Calculations on MnAsTe3 in C2/m, monoclinic with rev-vdW-DF2 yield a magnetic moment of 0.00 μB per atom.
With r²SCAN, we obtain for Li6CSe in P-6m2, hexagonal a density of states within about 0.2 eV of the Fermi level of 0.084 states/eV per atom.